Computed values

CdZnTe2 (space group P3m1), mercury-on-zinc substitution (HgZn), 1 in 9 by LDA (remark: doubtful: it includes the strain energy of another functional's geometry) -> substitution energy 0.45 eV
PtSi2 (space group Pnnm) by PET-MAD-S 1.6 (machine-learned potential) -> volume 16.0 Å³ per atom